Within r²SCAN, LaYAgIn [F-43m] is found to have a volume of 27.8 Å³ per atom.

NaTbIn2Cl6 [P21/c, No. 14] was studied in r2SCAN+rVV10, where its volume equals 27.9 Å³ per atom.

Fr4ZnAs2 [R-3m, No. 166] was studied in r2SCAN+rVV10, where its volume equals 46.3 Å³ per atom.

Within r2SCAN+rVV10, C10H10Br2Cl4CoN2 [P-1] is found to have a volume of 13.9 Å³ per atom.

PtAg2Au6 [C2/m] was studied in r²SCAN, where its volume equals 17.4 Å³ per atom.

Within r2SCAN+U, FeCr2V3(PO4)6 [P1, No. 1] is found to have a volume of 11.7 Å³ per atom.

Ti6Fe5Rh [Cmmm, No. 65] was studied in r²SCAN, where its volume equals 13.4 Å³ per atom.

La4AuGeO [Cmcm, No. 63] was studied in r²SCAN, where its volume equals 27.1 Å³ per atom.

Ca4Mg3In [R-3m, No. 166] was studied in r²SCAN, where its volume equals 30.2 Å³ per atom.

Within r²SCAN, Mn2Ru3Al [Cmmm, No. 65] is found to have a volume of 13.3 Å³ per atom.

Sn2(OH)2Cl6·5H2O [C2/c, No. 15] was studied in r2SCAN+rVV10, where its volume equals 13.5 Å³ per atom.

Within r2SCAN+U, Tl2AcNp3O12 [C2/m] is found to have a volume of 17.5 Å³ per atom.